Bi2MgRhO6 (P2_1/c) / r²SCAN / elastic constant (C11): 210 GPa / elastic constant (C12): 78.1 GPa / elastic constant (C13): 58.2 GPa / elastic constant (C22): 178 GPa / elastic constant (C23): 69.7 GPa / elastic constant (C33): 191 GPa